When rhombohedral ordered Ga0.2In0.6Al0.2N in R3m, rhombohedral (uniaxial ε_[11-20] = -2.25%, ε_⊥ = 0) is calculated with PBEsol, the strain energy is 5.615 meV atom⁻¹ and the uniaxial tensile stress (negative in compression) is -5.961 GPa.

When tetragonal Pd5Ag2As in I4/mmm, tetragonal (-1.5% equibiaxial strain in (110)) is calculated with MACE-MPA-0 (machine-learned potential) (remark: doubtful: it relaxed to a cell whose proportions differ from the given one's by over 8%), the strain energy is 2.576 meV atom⁻¹ and the mean in-plane stress (negative in compression) is -1.615 GPa.